Task: estimate the r2SCAN+U+rVV10 result for CoC4O4·6H2O (P21/c, No. 14).
Answer: Bader partial charge averaged over Co sites 1.47 e, Bader partial charge averaged over H sites 0.64 e, Bader partial charge averaged over C sites 0.86 e and Bader partial charge averaged over O sites -1.26 e

Q: What does r2SCAN+U give for BCoMgO4 (Pnma, No. 62)?
A: The Bader partial charge averaged over Mg sites is 1.77 e, the Bader partial charge averaged over Co sites is 1.50 e, the Bader partial charge averaged over B sites is 2.42 e and the Bader partial charge averaged over O sites is -1.42 e.

Task: estimate the r²SCAN result for As3La4O4 (Amm2, No. 38).
Answer: Bader partial charge averaged over La sites 2.01 e, Bader partial charge averaged over As sites -0.87 e and Bader partial charge averaged over O sites -1.36 e

Task: estimate the r²SCAN result for Rh2AuSi (P4/mmm).
Answer: Bader partial charge averaged over Rh sites -0.51 e, Bader partial charge averaged over Au sites -0.19 e and Bader partial charge averaged over Si sites 1.21 e

Task: estimate the r²SCAN result for AuPtTi2 (P4/mmm, No. 123).
Answer: Bader partial charge averaged over Ti sites 1.36 e, Bader partial charge averaged over Pt sites -1.48 e and Bader partial charge averaged over Au sites -1.24 e

Task: estimate the r²SCAN result for MoTa3 (P21/m, No. 11).
Answer: Bader partial charge averaged over Ta sites 0.22 e and Bader partial charge averaged over Mo sites -0.66 e

Task: estimate the r²SCAN result for In6S19Sn8 (P1, No. 1).
Answer: Bader partial charge averaged over In sites 1.43 e, Bader partial charge averaged over Sn sites 1.25 e and Bader partial charge averaged over S sites -0.98 e

Q: What does r²SCAN give for La3Mn2N6 (I4/mmm, No. 139)?
A: The Bader partial charge averaged over La sites is 1.91 e, the Bader partial charge averaged over Mn sites is 1.52 e and the Bader partial charge averaged over N sites is -1.46 e.

Q: What does r²SCAN give for Sc6Ru5In (Immm)?
A: The Bader partial charge averaged over Sc sites is 1.48 e, the Bader partial charge averaged over Ru sites is -1.60 e and the Bader partial charge averaged over In sites is -0.87 e.

Q: What does r²SCAN give for YCuZrS4 (Imma)?
A: The Bader partial charge averaged over Y sites is 2.00 e, the Bader partial charge averaged over Cu sites is 0.63 e, the Bader partial charge averaged over Zr sites is 2.17 e and the Bader partial charge averaged over S sites is -1.20 e.

Task: estimate the r²SCAN result for FeI3O9 (P63, No. 173).
Answer: Bader partial charge averaged over Fe sites 1.94 e, Bader partial charge averaged over I sites 2.71 e and Bader partial charge averaged over O sites -1.12 e

Q: What does r²SCAN give for Ni5SbSc (P4/mmm, No. 123)?
A: The Bader partial charge averaged over Sc sites is 1.51 e, the Bader partial charge averaged over Ni sites is -0.34 e and the Bader partial charge averaged over Sb sites is 0.19 e.

Task: estimate the r²SCAN result for Ga7Pd3 (Im-3m, No. 229).
Answer: Bader partial charge averaged over Pd sites -0.89 e and Bader partial charge averaged over Ga sites 0.38 e

Q: What does r2SCAN+U give for BiCu3F12Rb2 (C2/m, No. 12)?
A: The Bader partial charge averaged over Rb sites is 0.92 e, the Bader partial charge averaged over Bi sites is 2.29 e, the Bader partial charge averaged over Cu sites is 1.54 e and the Bader partial charge averaged over F sites is -0.73 e.

Task: estimate the r²SCAN result for LaNiSi2 (Cmmm, No. 65).
Answer: Bader partial charge averaged over La sites 1.46 e, Bader partial charge averaged over Ni sites -0.53 e and Bader partial charge averaged over Si sites -0.47 e

Q: What does r²SCAN give for KAuO2 (Pmmm)?
A: The Bader partial charge averaged over K sites is 0.86 e, the Bader partial charge averaged over Au sites is 1.08 e and the Bader partial charge averaged over O sites is -0.97 e.